Computed values

La3Se4 (space group I-43d), r2SCAN structure / r²SCAN + spin-orbit coupling + Boltzmann transport with a constant mean free path (remark: the same calculation in r2SCAN missed its lab check; without dispersion, so weakly bound layers or chains may lie too far apart) / ordinary weak-field Hall coefficient at 295 K (negative if electron-like) -9.85 ×10⁻¹⁰ m³/C
cubic Rh (rhodium metal) (space group #225), freestanding [100]-oriented nanowire, 0.98 nm in diameter,, 21 atoms per repeat, 300 K, current along the wire / PBEsol on rescaled r²SCAN geometries (remark: not checked against measurements; functionals differ widely on its moments) / ballistic conductance (Fermi level shifted by -0.2 eV) 10.5 G₀ / ballistic conductance (Fermi level shifted by -0.1 eV) 11.4 G₀ / ballistic conductance (Fermi level shifted by +0.1 eV) 9.63 G₀ / ballistic conductance (Fermi level shifted by +0.2 eV) 9.93 G₀
diamond (Fd-3m) with N_C defects at a concentration of 2.8×10²¹ cm⁻³ (site fraction 1.56%), periodic array of neutral dopants, at the undoped r2SCAN lattice, a competing form, site symmetry -43m / r²SCAN (remark: not checked against measurements) / energy relative to the preferred form with site symmetry 3m 0.83 eV / mean nearest-neighbor distance of N 1.593 Å / displacement of N from the lattice site 0.00 Å
the gas-phase dissociative ionization e⁻ + AsI → As⁺ + I + 2 e⁻ / r²SCAN-D4//ωB97X-D3(BJ) (remark: not checked against measurements; an atom's spin-orbit lowering may be too small) / thermochemical threshold energy at 0 K 12.23 eV
gas-phase reaction SiF3Cl → SiF2Cl + F / ωB97M-V//PBE0-D3(BJ) / bond dissociation enthalpy at 298 K 670.4 kJ/mol / Gibbs energy of reaction at 298 K and 1 bar 624 kJ/mol / Gibbs energy of reaction at 500 K and 1 bar 592 kJ/mol / Gibbs energy of reaction at 700 K and 1 bar 560 kJ/mol
diamond cubic Si (space group Fd-3m), Ge on Si's site, neutral, 1e20 defects/cm³ / HSE06 (partly with r²SCAN force constants) + T-matrix and Boltzmann transport (remark: the same calculation in r2SCAN missed its lab check) / lattice thermal conductivity at 300 K (free paths limited by boundaries to 20 nm) 14.7 W/(m K) / lattice thermal conductivity at 300 K (free paths limited by boundaries to 100 nm) 30.8 W/(m K) / lattice thermal conductivity at 300 K (free paths limited by boundaries to 1000 nm) 53.3 W/(m K)
BH3 adsorbed on bare α-Al2O3(0001), coverage 0.73 per nm², intact / r²SCAN+rVV10 / shortest bond from adsorbate H to surface Al 1.72 Å / shortest bond from adsorbate B to surface O 1.56 Å / largest change in B-H bond length on adsorption 0.131 Å
amorphous InGaZnO4 cooled from the melt at 270 K/ps, Zn atom (bonded to 4 O; 3.54 Å from the defect) at interstitial H (charge -1; as H on metal; nearest metals Ga at 1.6 Å, Ga at 2.0 Å, In at 2.6 Å, Zn at 3.5 Å and Zn at 3.5 Å) / r²SCAN (remark: such values missed their lab check; a learned potential made the glass; usually not the lowest form at this charge) / quadrupole coupling C_Q of ⁶⁷Zn 16.4 MHz / field-gradient asymmetry η 0.64
cubic Al (aluminum) (space group #225), vacancy-mediated jump of one Sb solute atom into an adjacent vacant Al site, 2.83 Å jump with fractional vector 0, 0.5, 0.5 / r²SCAN (remark: not checked against measurements) / energy barrier 0.37 eV
single Co adatom on θ-TaN(0001), with a full layer of NH in the places of the next N, unreacted with the surface / PBEsol (remark: the same calculation in r2SCAN+rVV10 missed its lab check; an idealized termination) / binding energy against the free atom (positive if bound) 3.61 eV
isolated neutral Ca–Ga diatomic system, lowest electronic state found, spin-unrestricted / scalar-relativistic r²SCAN / net number of unpaired spins (0.2 Å apart) 3 / net number of unpaired spins (0.25 Å apart) 3 / net number of unpaired spins (0.3 Å apart) 1 / net number of unpaired spins (0.35 Å apart) 1 / net number of unpaired spins (0.4 Å apart) 1 / net number of unpaired spins (0.45 Å apart) 1
a-SiO2 functionalized with OH at 4.1 groups/nm², N atom (bonded to 2 C and Zr, and to Si of the surface) of intact adsorbed Zr(NMe2)4, coverage 0.69 per nm² / r²SCAN ΔSCF on r²SCAN+rVV10 geometries (remark: not checked against measurements; one small patch, and a learned potential made the glass; the surface is metastable, as it has a lower form; at best metastable, as a reacted form is lower) / core-level N 1s binding-energy shift (relative to N bonded to 2 C and Zr in gaseous Zr(NMe2)4) 0.86 eV / initial-state part of the N 1s shift (relative to N bonded to 2 C and Zr in gaseous Zr(NMe2)4) 1.33 eV / final-state (screening) part of the N 1s shift (relative to N bonded to 2 C and Zr in gaseous Zr(NMe2)4) -0.47 eV
N dopant at the O site of amorphous In-Zn-O with cation ratio In:Zn = 2:1, at an O site originally bonded to In at 2.10 Å, In at 2.18 Å, In at 2.26 Å, In at 2.26 Å / r²SCAN (remark: a learned potential made the glass; not checked against measurements, and a related check on crystals missed; a single hole may be bound too weakly; one site in one model) / effective correlation energy U -0.42 eV
isolated neutral K–Rh diatomic system, lowest electronic state found, relative to the separate atoms / scalar-relativistic PBE0 (remark: not checked against measurements) / interaction energy (1.2 Å apart) 43.86 eV / interaction energy (1.3 Å apart) 27.38 eV / interaction energy (1.4 Å apart) 16.67 eV / interaction energy (1.5 Å apart) 9.767 eV / interaction energy (1.6 Å apart) 5.423 eV / interaction energy (1.8 Å apart) 1.258 eV
Pca2₁ Hf0.5Zr0.5O2 with 6.25% Sn on the cation sites, stress-free, one quasi-random Hf15Zr15Sn2O64 cell, uniform polarization reversal with the polar and spacer layers swapping roles / r²SCAN+rVV10 (remark: not checked against measurements; another path to the same state is lower) / switching barrier 74.2 meV per formula unit
D024 HfPd3 (space group P63/mmc), r2SCAN structure / LAK + Boltzmann transport with a constant mean free path (remark: the same calculation in r2SCAN missed its lab check; a component's sign depends on the scattering that is assumed) / ordinary weak-field Hall coefficient at 295 K (negative if electron-like) (field along a) -2.09 ×10⁻¹⁰ m³/C / ordinary weak-field Hall coefficient at 295 K (negative if electron-like) (field along c) 15.6 ×10⁻¹⁰ m³/C / ordinary weak-field Hall coefficient at 295 K (negative if electron-like) (averaged over directions) 3.80 ×10⁻¹⁰ m³/C